TaGe [P213], Sn_Ge, 1 in 16 | hybrid DFT (HSE06) | D(E) averaged from about 0.4 eV below to about 0.4 eV above EF: 0.266 states/eV per atom
Y3Cu2Ag [P4/mmm] | hybrid DFT (HSE06) | mean atomic volume: 22 Å3/atom
ZrTa8Nb2, (001) thin film, about 7 Å thick (on the ordered crystal's own axes) | hybrid DFT (HSE06) | WF: 3.8 eV
Hf2TiSnTe6S2 [P2/m] | r2SCAN+D3(BJ) | formation enthalpy: -0.9 eV per atom
Ta4V4Pd [Cm] | PET-OMat-S (machine-learned potential) | mean atomic volume: 16 Å3/atom
Sr3TaTi2O9 [P-3m1], Ta_Sr (q = 0) (site 1 of 2), 45-atom cell, from the pure elements | DFT (r2SCAN) | energy of formation: 6.7 eV
Y5Ir2 [C2/c], (001) facet, 10.6 Å film | DFT (r2SCAN) | WF: 3.2 eV
Mo3Pd2N [P4132], (001) facet, 5.1 Å film | DFT (PBEsol) | surface energy σ: 3.0 J/m^2
HfTaNbN3 [P3m1], V_Nb (q = 0) (site 2 of 2), 48-atom cell, from the pure elements | MACE-MPA-0 (machine-learned potential) | energy of formation: 2.1 eV
HfS3 [P21/m], Nb substituting for Hf, 1 in 12 | HSE06+D3(BJ) (remark: doubtful: it includes the strain energy of another functional's geometry) | ΔE_sub: 2.4 eV
Bi2Sb4STe8 [Cm], sheet, 2 layers | DFT-LDA | ionization energy: 5.1 eV
Sr3Cu4Al2 [C2/m], (110) facet, 16.0 Å film | DFT (PBEsol) | WF: 2.9 eV